Simulation summary

HSE06 on r²SCAN geometries gives an O atom (bonded to 4 Zn; 2.74 Å from the defect) at an O vacancy holding two H (charge +2; as one H on metal and a hydroxyl; the missing O was bonded to 2 In and 1 Ga; nearest metals Ga at 1.8 Å, In at 2.4 Å, Zn at 2.9 Å, In at 3.0 Å and In at 3.7 Å) in melt-quenched amorphous InGaZnO4 (quench rate 270 K/ps) (remark: such values missed their lab check; a learned potential made the glass) a ¹⁷O quadrupole coupling C_Q (eQV_zz/h) of -1.91 MHz. r²SCAN with semicore states predicts that an O atom (bonded to 2 In and 1 Ga at 1.86 to 2.15 Å) in amorphous oxide of In and Ga in the atomic ratio 1:2 (defect-free, melt-quenched sample 2) (remark: such values missed their lab check; a learned potential made the glass) has a ¹⁷O quadrupole coupling C_Q (eQV_zz/h) of 4.30 MHz. HSE06 on r²SCAN geometries predicts that an O atom (bonded to 1 In and 2 Ga at 1.85 to 2.06 Å) in amorphous InGaZnO_x (In/Ga/Zn molar ratio 3/1/2) (defect-free, melt-quenched sample 3) (remark: such values missed their lab check; a learned potential made the glass) has a ¹⁷O quadrupole coupling C_Q (eQV_zz/h) of 4.85 MHz. HSE06 on r²SCAN geometries gives an O atom (bonded to 1 Ga and 2 Zn at 1.82 to 1.96 Å) in amorphous oxide of Ga and Zn in the atomic ratio 2:1 (defect-free, melt-quenched sample 2) (remark: such values missed their lab check; a learned potential made the glass) a ¹⁷O quadrupole coupling C_Q (eQV_zz/h) of 6.19 MHz.